Task: estimate the DFT-HSE06 result for La2N2Se2Sn (space group No. 139).
Answer: calculated bandgap 1.24 eV

Q: What does HSE12s give for IrN2 (space group P21/c) (+0.5% uniaxial strain along [010])?
A: The calculated bandgap is 1.04 eV.

Task: estimate the DFT-r2SCAN result for Ba2S5Y2 (space group No. 46).
Answer: calculated bandgap 2.34 eV

Q: What does DFT-HSE06 give for Hf3Ru4Zr (space group No. 12)?
A: The calculated bandgap is 0.00 eV.